| Formula | Case | Method | Volume per cation site [Å³] | Mean biaxial stress (tension positive) [GPa] |
|---|---|---|---|---|
| antipolar orthorhombic (Pbca) ZrO2 with Ga on 12.5% of the cation sites and compensating vacancies on 3.12% of the O sites | clamped to the polar phase's (001) plane at -2% biaxial strain, in its own lowest orientation, one quasi-random Zr28Ga4O62 cell | r2SCAN+rVV10 | 33.20 | 0.8 |